DFT results

Sc10Ga3Sb3 (space group Pmm2) / r²SCAN / area-averaged γ of the equilibrium crystal shape (ECS): 1.30 J/m² / percentage of total facet area from the dominant form in the equilibrium morphology: 24 % / Wulff shape flatness: 1.196 / elongation of the crystal's equilibrium form: 1.02 / Wulff crystal sphericity: 0.96 / formation energy of a 5 nm nanoparticle: -0.587 eV per atom
indium vanadate (space group I-4) / r²SCAN+rVV10 / shear modulus: 4 GPa / E: 10 GPa